Computed values

Task: estimate the r2SCAN result for a neutral Pt-on-Bi antisite in BaPtBi (space group P-6m2) (24-atom cell, from the pure elements).
Answer: defect formation energy 1.11 eV